Computed values

- NbO₂ (niobium(IV) oxide) [Pa3̄]: MACE-MPA-0 (machine-learned potential) B_0 250 GPa; vs measured: NbO2 (tetragonal, I41/a): bulk modulus 235.42 GPa (296 K, adiabatic, Hill average from single-crystal constants, ultrasonic pulse)